First-principles data

r2SCAN on r2SCAN+rVV10 geometries gives the 6-cation-layer free-standing (10-10) slab of hexagonal wurtzite AlN (P63mc) (3×2 cell, bare, doped with 1 Sc for Al per 92 Å² cell, dopants in the middle layers) (remark: not checked against measurements) a solution energy (taking up rock-salt ScN and giving off wurtzite AlN) of 1.247 eV per Sc and an absolute change in vacuum-level offset upon doping of 0.04 eV. LDA on r2SCAN+rVV10 geometries gives I41/amd TiO2 (anatase) as a freestanding (101) slab 6 cation layers thick (2×1 cell, bare, doped with 2 Sc for Ti and 1 O vacancy per 39 Å² cell, dopants in the middle layers) (remark: not checked against measurements) a solution energy (taking up bixbyite Sc2O3 and giving off rutile TiO2) of 1.023 eV per Sc and an absolute change in vacuum-level offset upon doping of 0.20 eV.